Computed values

Q: What does r2SCAN give for an In atom (neighbours O at 2.07, 2.07, 2.18, 2.21, 2.43 and 2.43 Å; nearest metal Zn at 2.93 Å; 7.57 Å from the defect) at an O vacancy holding one H (charge 0; as H on metal; the missing O was bonded to 2 In and 2 Zn; nearest metals Zn at 1.7 Å, Zn at 1.7 Å, In at 2.7 Å, Ga at 3.0 Å and In at 3.2 Å) in amorphous InGaZnO4 quenched at 270 K/ps (remark: a learned potential made the glass; the structure isn't a minimum in HSE06; it may ionize in a larger cell; this form is never the stable one in HSE06)?
A: The atomic s spin population ρs in the PAW sphere is 0.002 electrons, the p spin population ρp inside the atom's PAW sphere is 0.000 electrons and the local d spin magnetization in the PAW sphere is 0.000 electrons.